Compound  Space group  System  Method  (001) surface energy γ for the lowest-energy termination at the bismuth-rich limit [J/m2]  Work function Φ of the lowest-energy (001) surface termination at the Bi-rich limit [eV]
Bi4La2Zn  P-4m2, tetragonal  face: (0 0 1), rich: Bi  r²SCAN+rVV10  0.64  3.95